Simulation summary

| Formula | Space group | System | Method | Remark | Result |
|---|---|---|---|---|---|
| r-TiAl2 | - | - | r2SCAN+rVV10//rev-vdW-DF2 | not checked against measurements | temperature-dependent free energy of formation evaluated at 200 °C in the harmonic approximation -0.447 eV/atom; temperature-dependent free energy of formation evaluated at 300 °C in the harmonic approximation -0.440 eV/atom; temperature-dependent free energy of formation evaluated at 400 °C in the harmonic approximation -0.434 eV/atom |
| bare (0001)-oriented ruthenium surface | - | ordered monolayer of the phosphonic acid C8H19O3P (R-PO(OH)2 → RPO3H* + ½ H2, R = octyl), surface density 3.17 molecules per nm², 1 in each cell | r2SCAN+rVV10 on rev-vdW-DF2 geometries | this kind of calculation missed its lab check; such changes were mostly too negative | overlayer-induced change in work function ΔW -2.10 eV |
| gas-phase reaction Si(CH3)3(NHSi(CH3)3) + Si(CH3)(OSiH3)3 → Si(CH3)4 + Si(CH3)3(NHSi(OSiH3)3) | - | second reactant: a molecular model of a methyl; surface modeled: a low-k organosilicate | ωB97M-V//ωB97X-D3(BJ) | not checked against measurements | enthalpy of reaction at 298 K -10.2 kJ/mol; ΔG of reaction at 100 °C and 1 bar -3.8 kJ/mol; ΔG of reaction at 200 °C and 1 bar -1.7 kJ/mol; ΔG of reaction at 300 °C and 1 bar 0.5 kJ/mol; ΔG of reaction at 400 °C and 1 bar 2.7 kJ/mol |
| In in place of one Ir atom 4.4 Å below the Ir(111) surface | - | - | RPBE on rescaled rev-vdW-DF2 geometries | the same calculation in rev-vdW-DF2 missed its lab check on pure metals | substitutional impurity formation energy (μ_In set by gaseous InH3 minus 3/2 H2, μ_Ir by bulk solid Ir) -0.82 eV |
| gaseous tin dichloride (SnCl2) | - | Sn atom (bonded to 2 Cl), isolated molecule | r2SCAN ΔSCF on r2SCAN+rVV10 geometries | its calibration, in a metal, may not carry over | binding energy Eb of the tin 3d5/2 level with respect to the vacuum level on a scale anchored to one measured peak 494.23 eV |
| gaseous Co(MeCp)2⁺ | - | cation of: bis(methylcyclopentadienyl)cobalt | ωB97M-V//ωB97X-D3(BJ) | - | ground state multiplicity M 1 |
| amorphous silicon nitride with 20 at.% incorporated H (SiN:H, simulated as Si44N62H26) | - | one H2 molecule, at one cell's bottleneck, in a ring of 10 Si and 10 N atoms, centred 1.68 Å from the nearest atom of the undisturbed glass, closest contact H to H 1.94 Å, at the transition state | r2SCAN+rVV10 | the glass is a bond-switching model | ω_harm of the guest (highest mode, fixed host) 4420 cm-1; 2nd highest harmonic vibrational wavenumber of the guest in the rigid glass 770 cm-1; 3rd largest harmonic wavenumber of the guest species with the host immobilized 420 cm-1; 4th highest harmonic vibrational wavenumber of the guest in the rigid glass 400 cm-1; 5th highest harmonic vibrational wavenumber of the guest in the rigid glass 340 cm-1 |
| formation of [Zn(C3H4N2)(OH)(H2O)3]⁺ from [Zn(H2O)6]²⁺ and C3H3N2⁻ with release of 2 H2O in aqueous solution | - | ligand, in any protonation state: imidazole | ωB97M-V/SMD//B3LYP-D4 with 12 explicit outer waters | this method missed its lab check; the method's mean absolute error on like measurements is 1.8 log units | log10 of the association constant at 25 °C 11.7; ΔrG° at 25 °C -66.5 kJ/mol |
| gas-phase reaction Pt(CO)3(PMe3) → Pt(CO)3 + PMe3 | - | - | ωB97M-V//PBE0-D3(BJ) | not checked against measurements | ΔH_diss(298 K) of the bond 106.9 kJ/mol; G(products) − G(reactants) at 298 K and 1 bar 58 kJ/mol; G(products) − G(reactants) at 500 K and 1 bar 22 kJ/mol; G(products) − G(reactants) at 700 K and 1 bar -14 kJ/mol |
| gas-phase dissociation GeMe2Cl2 → GeMe2Cl + Cl | - | - | PBE0-D3(BJ)//ωB97X-D3(BJ) | not checked against measurements | 0 K bond dissociation energy 4.23 eV |
| rock-salt TiC | Fm-3m | B migration by the vacancy mechanism, path: the lowest for long-range travel, on C's site, paired with a vacancy of C | RPBE | a rival form or path lies close; not checked against measurements | ΔP_min, lowest principal value of the transition-state elastic dipole tensor less the orientational average of the ground-state one (P > 0 for expansion) -6.1 eV; intermediate principal value of the saddle-point elastic dipole tensor relative to the orientation-averaged ground state (positive = expansive) 3.0 eV; maximum eigenvalue of the elastic dipole difference P_saddle − ⟨Pgs⟩, with ⟨ ⟩ the average over orientations (positive = expansive) 24.6 eV |
| *BN(C(CH3)(NCH3))(CH3) dissociation to *Me-amd + *B on Ni(111) | - | Me-amd: N,N'-dimethylacetamidinate | harmonic transition-state theory on RPBE//rev-vdW-DF2 | - | log10 of the forward rate constant in s⁻¹ at 200 °C -8.8; log10 of the forward rate constant in s⁻¹ at 300 °C -5.0; log10 of the forward rate constant in s⁻¹ at 400 °C -2.4; log10 of the reverse rate coefficient in s⁻¹ per surface site at 300 °C, for unit coverages of the reacting species 9.7 |
| polar orthorhombic (Pca21) HfO2 with Zr on 50% of the cation sites, with the dopants filling adjacent cation planes in turn, normal to the polar phase's c axis | - | stress-free, Hf16Zr16O64 cell | r2SCAN+rVV10 | - | average clamped static dielectric constant 22.9; clamped static relative permittivity along a (long axis) 20.0; static dielectric constant along b at fixed strain 24.9; static dielectric constant parallel to the polarization axis c at constant strain 23.7 |
| surface step CHCHO* + O* → CHCO* + OH* on the (111) face of molybdenum | - | - | r2SCAN+rVV10//rev-vdW-DF2 | the same calculation in rev-vdW-DF2 missed its lab check | ETS − EIS, with the reactants adsorbed separately as the initial state 1.42 eV |
| amorphous ternary oxide containing gallium and zinc in a mole ratio of 1 to 1 | - | Zn atom (with a share of the trapped electrons; neighbours O at 1.96, 2.01 and 2.21 Å; nearest metal Ga at 2.38 Å; 1.82 Å from the defect) at an O vacancy holding one H (charge -1; as H on metal; the missing O was bonded to 2 Ga and 2 Zn; nearest metals Ga at 1.3 Å, Zn at 1.8 Å, Zn at 2.1 Å, Zn at 3.2 Å and Zn at 3.4 Å) | r2SCAN | such values missed their lab check; a learned potential made the glass; metals trap two of the electrons, and in HSE06 such forms are almost never as stable as charge +1 | QCC C_Q for Zn-67 20.8 MHz; quadrupolar asymmetry 0.71 |
| scission of CH3* into CH2* and H* on Si-terminated MnP-type RhSi(011) (cell axes ordered b < a < c) | - | - | rev-vdW-DF2 | not checked against measurements | reaction energy with each species adsorbed separately 0.80 eV |
| ZrO2 in space group Pca2₁ (No. 29) | - | ε_biax = -1%, (011) film, monodomain, axes: 1 long, 3 along P (P = 0 in fluorite) | LDA | not checked against measurements | e33 -1.87 C/m2; e31 -0.97 C/m2; e32 -1.64 C/m2; e15 -0.11 C/m2; e24 0.83 C/m2 |
| Mg at the Σ11 (113)[1-10] symmetric tilt grain boundary in fcc Cu | - | substituting for Cu, 3.14 solute atoms per nm² | PBEsol + Landauer transport | the same calculation in r2SCAN missed its lab check on pure metals' clean boundaries; may not be converged | ΔγGB (specific resistance change from the clean GB) 0.0284 fΩ m²; RA 0.0935 fΩ m²; average probability of electron reflection 9.61 %; G/A (Landauer) 1.028 ×10¹⁵ S/m² |
| gaseous BH2(NMe2) | - | name: (dimethylamino)borane | PBE0-D3(BJ)//ωB97X-D3(BJ) | - | vertical ionization potential 9.50 eV |
| Br2 adsorbed on hydroxylated α-Al2O3(0001), with 15.3 bridging OH per nm² | - | coverage 0.73 per nm², intact | r2SCAN+rVV10 | not checked against measurements | adsorption energy, defined as E(adsorbate/surface) − E(surface) − E(free adsorbate) -0.78 eV |
| amorphous ternary oxide containing indium and gallium in a mole ratio of 1 to 2 | - | Ga atom (with a share of the trapped electrons; neighbours O at 1.86, 1.87 and 1.90 Å; nearest metal Ga at 2.42 Å; 2.09 Å from the defect) at an O vacancy (charge 0; the missing O was bonded to 4 Ga; nearest metals Ga at 1.8 Å, Ga at 2.1 Å, Ga at 2.3 Å, Ga at 2.3 Å and Ga at 3.2 Å) | HSE06 on r2SCAN geometries | such values missed their lab check; a learned potential made the glass | ⁷¹Ga quadrupole coupling constant (C_Q) 9.9 MHz; quadrupolar asymmetry 0.14 |
| Y-substituted wurtzite Al0.67Sc0.33N (8.33% cation-site substitution) | - | film orientation (0001), 0% biaxial strain, Al28Sc16Y4N48 simulation cell, one quasi-random structure | PBEsol | not checked against measurements | lattice constant a 3.333 Å; lattice parameter c 4.990 Å |
| YNiAl | P-62m | geometry optimized at the r²SCAN level | r2SCAN+SOC + Boltzmann transport with a constant mean free path | the same calculation in r2SCAN missed its lab check; so anisotropic that a polycrystal's value can lie far from the mean | apparent carrier concentration from the magnitude of the mean Hall coefficient at 295 K 13.3 ×10²² cm⁻³; Hall mobility per nanometre of carrier mean free path (T = 295 K) 0.377 cm2/V·s |
| gaseous Rh(MeCp)(C2H4) | - | name: (ethylene)(methylcyclopentadienyl)rhodium | ωB97M-V//ωB97X-D3(BJ) | not checked against measurements | vertical ionization potential 6.83 eV; adiabatic ionization energy 6.47 eV; EA_v 0.49 eV; adiabatic electron affinity (EA_a) 0.96 eV; E(neutral) − E(anion) at the anion's equilibrium geometry 1.32 eV |